When a Hg atom occupying an Al lattice site (site 3 of 4) in GaAl2N3 (space group P3m1) (1 in 16) is calculated with DFT-PBEsol, the largest atomic spin magnetic moment is 0.191 μB.

We ran PET-OMat-S (machine-learned potential) on the PtTe(10-10) surface (space group P6_3/mmc) (11.0 Å film) and found that its surface energy σ is 0.3 J/m².

We ran PBE+D3(BJ) on a H atom occupying an O lattice site in alpha-SnO (space group P4/nmm) (under -0.75% of biaxial strain in the (001) plane, 25% H) and found that its density of states within about 0.4 eV of the Fermi energy is 0.305 states/eV per atom.

When Li2ZnGeO4 (space group C2/m) is calculated with PBE+D3, the calculated band gap is 2.6 eV.

We ran DFT-PBE on the PtAl(110) surface (space group P4/mmm) (9.1 Å film) and found that its surface energy σ is 0.8 J/m².

When C49 TiSi2 (space group Cmcm) is calculated with DFT (LDA), the density of states within about 0.2 eV of the Fermi energy is 0.255 states/eV per atom.

We ran DFT-PBEsol on Y2Hf2O7 (space group C2/m) and found that its density is 6.141 g/cm^3, its average nearest-neighbor distance is 2.006 Å, its cell parameter a is 6.842 Å, its cell length b is 9.416 Å, its cell length c is 5.510 Å and its β angle of the conventional unit cell is 99.78 deg.

When the InGaN2(11-20) surface (space group P3m1) (10.0 Å film) is calculated with DFT (LDA), the EA is 4.9 eV.